Diffusion of interstitial N in rhombohedral lanthanum aluminate (path: the lowest for long-range travel, charge -1) was studied in GGA-PBEsol (remark: not checked against measurements), where its migration barrier equals 1.21 eV. Within harmonic transition-state theory on RPBE//rev-vdW-DF2, CH2CH* → CH2* + CH* on Al-terminated Al3Ti(110) is found to have a log10 k_fwd (s⁻¹) at 200 °C of 3.7, a log10 k_fwd (s⁻¹) at 300 °C of 5.3, a log10 k_fwd (s⁻¹) at 400 °C of 6.5 and a 300 °C reverse rate constant per site at unit coverages, log10(k/s⁻¹) of 4.2. Within LDA, La-doped wurtzite Al0.75Sc0.25N with La on 8.33% of cation sites (fully relaxed, single Al32Sc12La4N48 SQS, single domain) (remark: not checked against measurements) is found to have a C11 of 266 GPa, a C12 of 146 GPa, a C13 of 124 GPa, a C33 of 221 GPa and a C44 of 80 GPa. Within scalar-relativistic ωB97M-V, a neutral S atom interacting with a neutral Ru atom in vacuum (most stable electronic state found, E = 0 for the dissociated atoms) (remark: not checked against measurements) is found to have an interatomic potential at 0.6 Å of 739.2 eV, an interatomic potential at 0.7 Å of 449.0 eV, an interatomic potential at 0.8 Å of 278.3 eV, an interatomic potential at 0.9 Å of 168.5 eV, an interatomic potential at 1 Å of 101.1 eV and an interatomic potential at 1.1 Å of 61.03 eV. Within ωB97M-V//ωB97X-D3(BJ), the gas-phase dissociation GeH3(NMe2)⁺ → GeH2(NMe2) + H⁺ (remark: not checked against measurements) is found to have a dissociation energy D_0 of 9.07 eV. Within CCSD(T)//ωB97X-D3(BJ), the electron-impact fragmentation of CF2 gas into the cation CF⁺ and the atomic anion F⁻ (remark: not checked against measurements) is found to have a 0 K thermochemical limit for the reaction of 11.00 eV. Within rev-vdW-DF2, NH2NH adsorbed on the (0001) face of ruthenium already covered with 1.9 cyclopentadienyl ligands per square nanometer (slab cell with a surface area of 1.59 nm²) (remark: this method missed its lab check on clean surfaces; the clean surface's cell may differ in width) is found to have a ΔΔE_ads vs. clean surface (positive = weaker binding) of 0.34 eV. the reaction cyclo[CCHCHCHCHCH]* → cyclo[CCCHCHCHCH]* + H* on Mo/Si-terminated tetragonal MoSi2(110) was studied in harmonic transition-state theory on rev-vdW-DF2 (remark: this method missed its lab check on barriers), where its log10 k_fwd (s⁻¹) at 200 °C equals 10.5, its log10 k_fwd (s⁻¹) at 300 °C equals 11.0, its log10 k_fwd (s⁻¹) at 400 °C equals 11.4 and its 300 °C reverse rate constant per site at unit coverages, log10(k/s⁻¹) equals 7.9. C on N's site next to O on N's site in β-Si3N4 (P63/m) (charge 0, on the N site with 3 Si at 1.73 to 1.74 Å and the N site with 3 Si at 1.73 Å, atom: Si with 1 C at 1.71 Å, 2 N at 1.73 Å and 1 O at 1.86 Å, 1.7 Å from the defect) was studied in HSE06 ΔSCF on r2SCAN geometries (remark: such values missed their lab check; the frozen core may make Si's shifts 10 to 20% too large), where its change in silicon 2p binding energy from its perfect-crystal value equals -0.26 eV. polar o-HfO2 with 12.5% of the cations replaced by Er and 3.12% of the O sites left vacant as compensation (zero stress, one Hf28Er4O62 SQS supercell, coherent switching, oxygen moving across the cation planes, Pbcm pathway) was studied in LDA (remark: the same calculation in r2SCAN+rVV10 missed its lab check; real films switch at far lower fields), where its intrinsic coercive field for forward switching, from the steepest slope of the energy path equals 24.3 MV/cm and its backward intrinsic coercive field (maximum-slope estimate from the switching path) equals 29.8 MV/cm. Within r²SCAN, an O atom (bonded to 3 Ga; 3.69 Å from the defect) at an O vacancy holding one H (charge -1; as H on metal; the missing O was bonded to 2 In and 1 Ga; nearest metals In at 1.4 Å, In at 1.8 Å, Ga at 2.3 Å, Zn at 3.4 Å and Zn at 3.4 Å) in amorphous mixed oxide of indium, gallium and zinc in the atomic proportions 1:3:2 (remark: not checked against measurements; a learned potential made the glass; metals trap two of the electrons, and in HSE06 such forms are almost never as stable as charge +1; without the cell's charged background, about 0.2 eV higher per unit of positive charge; with the core hole its sign may differ) is found to have an O 1s BE shift (initial state only) vs. mean O BE of the defect-free film of 0.88 eV and an initial-state O 1s core-level binding energy shift relative to the same atom in the defect-free structure of 0.33 eV. Within HSE06 + Boltzmann transport with a constant mean free path, PtTe2 (P-3m1) (r2SCAN structure) (remark: the same calculation in r2SCAN missed its lab check; without dispersion, so weakly bound layers or chains may lie too far apart) is found to have a n_H(295 K) from the magnitude of the mean Hall coefficient of 0.475 ×10²² cm⁻³ and a Hall mobility at 295 K divided by the mean free path in nm of 4.85 cm² V⁻¹ s⁻¹. a short-circuited Re(0001)/wurtzite Al0.67Sc0.33N(0001)/Re(0001) capacitor (8 cation monolayers, zigzag-chain minority-cation order, hcp Re epitaxially strained to the film, abrupt interfaces, single-domain state) was studied in LDA on r2SCAN+rVV10 geometries (remark: not checked against measurements), where its out-of-plane internal field E_int in the film (positive if parallel to the polarization) equals 0.6 MV/cm. a single Rh adatom on Mo(110)-(2×1)-O with 0.5 ML of O in threefold hollow sites was studied in r2SCAN+rVV10, where its shortest adatom–Mo bond length at the saddle point of the hop with the lowest activation energy equals 2.28 angstrom, its adatom height at the transition state of the easiest hop, relative to the clean surface's outermost atom equals 0.80 angstrom, its q_Bader(TS), lowest-barrier hop equals -0.25 e and its absolute value of the Hirshfeld-projected spin moment on the adatom, easiest-hop TS equals 0.00 μ_B. Within PBE0-D3(BJ)//ωB97X-D3(BJ), gaseous HfF (name: hafnium monofluoride) (remark: not checked against measurements) is found to have an IP_vert of 7.22 eV, an AIE of 7.12 eV and a vertical electron affinity of 0.23 eV. Within scalar-relativistic r2SCAN, an isolated pair of neutral Zn and Zr atoms (lowest electronic state found, classical scattering by the repulsive part of the potential, Zr striking Zn at rest, by laboratory energy) (remark: not checked against measurements) is found to have a nuclear stopping power per unit atomic number density at 240 eV of 477 eV Å², a nuclear stopping power per unit atomic number density at 719 eV of 878 eV Å², a nuclear stopping power per unit atomic number density at 2395 eV of 1630 eV Å² and a nuclear stopping power per unit atomic number density at 7186 eV of 2610 eV Å².